DFT results

cadmium selenogallate (No. 111)
functional: DFT-HSE06
ΔHf: -0.73 eV per atom

SnGeSi4 (No. 156)
functional: DFT (LDA)
ΔHf: 0.09 eV per atom